Calculated properties

[r²SCAN+rVV10 on r²SCAN geometries] monoclinic HfO2(-111), initially bare, with O replaced by 2 Cl at 0.8 per nm², recoil ejection of Hf from the surface, Hf given momentum along the outward surface normal, 5 Hf-O and 2 Hf-Cl bonds to the rest of the surface, Δz = 1.77 Å below the highest atom, 1.31 nm² cell, 0 K (remark: not checked against measurements): vertical dissociation energy for removing a neutral hafnium atom at fixed geometry = 24.98 eV